[HSE06@PBE] magnesium nitride chloride (Mg2NCl) (space group R-3m): theoretical bandgap energy = 3.7 eV
[r²SCAN+rVV10] Hf2MoSe2Te4 (space group P3m1): density ρ = 7.412 g/cm3, mean nearest-neighbour (NN) spacing = 2.779 Å, unit cell dimension a = 3.691 Å, lattice parameter c = 21.30 Å, average distance from the Hf site to its 6 nearest neighbors = 2.851 Å
[SevenNet-0 (machine-learned potential)] Ag2N2Ti (space group P-3m1): E_f = -0.3 eV atom⁻¹
[GGA-PBEsol] AlAuSe2 (space group I-42d): density ρ = 6.648 g/cm3, mean nearest-neighbour (NN) spacing = 2.455 Å, unit cell dimension a = 5.833 Å, lattice parameter c = 11.21 Å, average distance from the Au site to its 4 nearest neighbors = 2.579 Å
[PET-OMat-S (machine-learned potential)] PbGe14Si (space group P3m1): lowest zone-centre optic mode frequency (negative when imaginary) = 24.21 cm^-1
[MS0] B2 YbZn: electronic DOS in a window of about ±0.2 eV centered on the Fermi energy = 0.470 states/eV per atom, Fermi-surface average of vF = 6.922 10⁵ m/s
[r2SCAN meta-GGA] HgInGa4Se8 (space group P-42m): unit cell dimension a = 5.627 Å, lattice parameter c = 11.80 Å, density ρ = 5.447 g/cm3, mean nearest-neighbour (NN) spacing = 2.489 Å, minimum first-shell coordination distance d_min of Se = 2.447 Å, longest Se–neighbour distance in the first coordination sphere = 2.680 Å
[r2SCAN meta-GGA] scandium dioxide (ScO2) (space group C2/m), +2.4% biaxial strain in the (001) plane, other dimensions held: conduction-band effective mass = 1.62 mₑ